[DFT (r2SCAN)] FeIn2BiO6 [R3] (remark: not the ground state): electron band mass = 2.57 m0
[PET-MAD-S 1.6 (machine-learned potential)] MoCaS4 [I4_1/a]: min. optical phonon freq. at Γ (imag. as negative) = 57.95 cm^-1
[vdW-DF2] CuInBaS3 [Cmcm]: energy at which optical absorption first reaches 10 per micrometre = 1.629 eV, reflectivity at 589 nm = 23.48 %, refractive index at 589 nm = 2.801, extinction coefficient at 589 nm = 0.441, refractive index at 193 nm = 2.082, extinction coefficient at 193 nm = 1.987
[r²SCAN+D3(BJ)] C4H10N2O2 [Pnma], +1.6% biaxial strain in the (100) plane: electron band mass = 2.32 m0
[DFT (r2SCAN)] MnMgF6 [Fm-3m], spins up-down-up-down: maximum local spin moment = 2.401 Bohr magnetons, energy difference ΔE with respect to the FM-initialised solution = -2.208 meV per Mn atom
[DFT (PBEsol)] NiCoB [Aem2]: a = 6.962 Å, unit cell dimension b = 4.149 Å, lattice parameter c = 6.973 Å, density = 8.471 g/cm³, ⟨dNN⟩ = 2.094 Å, smallest first-neighbour distance of boron = 2.074 Å
[DFT (LDA)] Al5Ni3Pt2 [C2/m]: electronic density of states near the Fermi level (within about 0.2 eV) = 0.381 states/eV per atom
[rSCAN] AcFeO6Br [P312] (remark: doubtful: the average over energy may be far from the value at the Fermi level itself, and can even change the other way): electronic density of states near the Fermi level (within about 0.2 eV) = 0.265 states/eV per atom
[hybrid DFT (HSE06)] La2TaNbO8 [C2]: calculated direct band gap = 5.502 eV
[DD-r²SCANH] V2AuScO7 [C2]: calculated direct band gap = 3.739 eV
[BEEF-vdW] Co2SmP2 [I4/mmm]: electronic density of states near the Fermi level (within about 0.2 eV) = 1.622 states/eV per atom, spin polarization near the Fermi level = 71.79 %, maximum local spin moment = 5.408 Bohr magnetons
[DFT (PBEsol)] Al4Ni2Mn [R-3m], on the lattice of MnPt2Al4: electronic density of states near the Fermi level (within about 0.2 eV) = 0.672 states/eV per atom, spin polarization near the Fermi level = -51.33 %, maximum local spin moment = 2.498 Bohr magnetons, orbital magnetic moment of the most magnetic element = 0.018 Bohr magnetons